First-principles data

compound & symmetry & system & functional & remark & binding energy (positive if they attract) (F_O(+1) + v_Zr(-2) → F_O–v_Zr(-1)) [eV] & binding energy (positive if they attract) (F_O(+1) + v_Zr(-4) → F_O–v_Zr(-3)) [eV] \\
\hline
ordered Hf0.5Zr0.5O2 & Pc, #7 & V_Zr-F_O associate, ordered alloy structure & PBE0 & F_O–v_Zr can rearrange into a lower defect; v_Zr can rearrange into a lower defect & 1.12 & 1.59 \\